Calculated properties

Compound  Symmetry  Method  Remark  Volume [Å³/atom]
InAl3N2As2  Cmm2  OFR2  doubtful: it relaxed to a cell whose proportions differ from the given one's by over 8%  16.8
MoWN4  P-6m2  hybrid DFT (HSE06)  -  9.3